Cu4AgAl5 (space group P4/mmm) by DFT-PBEsol -> bulk modulus B0 120 GPa
NiAs-type PtBi (space group P63/mmc) by DFT-PBEsol -> bulk modulus B0 123 GPa
YCrRh6 (space group P4/mmm) by PET-OMat-S (machine-learned potential) -> bulk modulus B0 178 GPa
LiAg2Cl3 (space group Cmmm) by DFT-PBEsol (remark: doubtful: it relaxed to a cell whose proportions differ from the given one's by over 8%) -> bulk modulus B0 50 GPa
C16H22Br6F2As2Sn (space group P-1) by HSE06+D3(BJ) -> bulk modulus B0 9 GPa
Zr4TiC2Se (space group P-6m2) by MACE-MPA-0 (machine-learned potential) -> bulk modulus B0 133 GPa
C4H4Br2HgN2 (space group C2/c) by HSE06+D3(BJ) -> bulk modulus B0 14 GPa
Nb4Mn4Ni4Zn3Ga (space group P-43m) by DFT-r2SCAN -> bulk modulus B0 202 GPa
Nb8Fe (space group Fmmm) by MEAM (force field) -> bulk modulus B0 173 GPa
Cu2PbS2Te (space group Imm2) by MACE-MPA-0 (machine-learned potential) (remark: doubtful: it relaxed to a cell whose proportions differ from the given one's by over 8%) -> bulk modulus B0 49 GPa
TiAg (space group Pm-3m) by AM05 -> bulk modulus B0 123 GPa
Mg5AgIn (space group P4/mmm) by vdW-DF-C09 -> bulk modulus B0 46 GPa
Hf5Ga4 (space group P63/mcm) by DFT-r2SCAN -> bulk modulus B0 124 GPa
HfPbO4 (space group Cmmm) by DFT-PBEsol -> bulk modulus B0 177 GPa
TiP (space group Fm-3m), on the lattice of ScP by BLYP -> bulk modulus B0 50 GPa
RuIr7 (space group Fm-3m) by GFN1-xTB (tight binding) -> bulk modulus B0 210 GPa
Mg2TaSe3 (space group P-3m1) by SevenNet-0 (machine-learned potential) -> bulk modulus B0 105 GPa
Ti4V2Ge5 (space group Ibam) by PET-OMat-S (machine-learned potential) -> bulk modulus B0 138 GPa
In2B2PSb3 (space group P-4m2) by DFT-PBEsol -> bulk modulus B0 72 GPa
Na2PdS2 (space group Cmc21) by PET-OMat-S (machine-learned potential) -> bulk modulus B0 39 GPa
HfSe2 (space group Pnma) by rev-vdW-DF2 -> bulk modulus B0 93 GPa
Sr4Hg3Ga (space group Pmm2) by DFT-PBEsol -> bulk modulus B0 29 GPa
Ta3SnGe5 (space group C2) by MACE-MPA-0 (machine-learned potential) -> bulk modulus B0 186 GPa
Pd4Co5 (space group I4/mmm) by PET-OMat-S (machine-learned potential) -> bulk modulus B0 154 GPa